Computed values

[r2SCAN meta-GGA] Cu3FeS4 (P-43m, no. 215): volume = 18.9 Å³ per atom
[DFT (PBEsol)] indium niobate (P2_12_12, no. 18): formation energy = -2.22 eV per atom
[HSE06 hybrid DFT] TiTa (Pmmn, no. 59): density of states within about 0.4 eV of the Fermi level = 0.967 states/eV per atom
[r2SCAN meta-GGA] VMoNi4 (Pmmn, no. 59), 2 + 2 superlattice: density of states within about 0.4 eV of the Fermi level = 0.741 states/eV per atom, shear modulus (Hill average) = 101.3 GPa, Young's modulus (Hill average) = 267.1 GPa, Poisson's ratio (Hill average) = 0.319, longitudinal speed of sound in a polycrystal = 6.452 km/s, transverse speed of sound in a polycrystal = 3.329 km/s
[r2SCAN+D3(BJ)] ordered Sn0.5Ge0.5Se2 (I-4, no. 82), 3 + 3 superlattice (remark: doubtful: it includes the strain energy of another functional's geometry): formation energy = -0.34 eV per atom
[DFT (PBEsol)] CsAuSe (Cmcm, no. 63): electron effective mass = 0.35 electron masses
[PET-OMat-S (machine-learned potential)] Hf2Zr2RuRh3 (Amm2, no. 38), 1 + 1 superlattice: shear modulus (Hill average) = 58.13 GPa, Young's modulus (Hill average) = 156.7 GPa, highest zone-centre vibration of the computed cell = 211.9 cm⁻¹, Poisson's ratio (Hill average) = 0.348, longitudinal speed of sound in a polycrystal = 4.764 km/s, transverse speed of sound in a polycrystal = 2.299 km/s
[r2SCAN meta-GGA] ordered ScTe0.5S0.5 (R3m, no. 160): lattice constant a = 3.814 Å, lattice constant c = 20.20 Å, density = 4.886 g/cm³, mean distance to the nearest neighbour = 2.679 Å, mean distance from S to its 6 nearest neighbours = 2.599 Å
[AM05] Ti3Ag (Pm-3n, no. 223): density of states within about 0.4 eV of the Fermi level = 1.283 states/eV per atom
[PET-MAD-S 1.6 (machine-learned potential)] CuInSeS (Pmm2, no. 25), 3 + 3 superlattice: formation energy = -0.60 eV per atom
[HSE06 hybrid DFT] LaZrCo2Ge2 (P-3m1, no. 164): density of states within about 0.4 eV of the Fermi level = 0.414 states/eV per atom
[DFT (PBEsol)] Sc3GeS2 (Immm, no. 71): formation energy = -1.66 eV per atom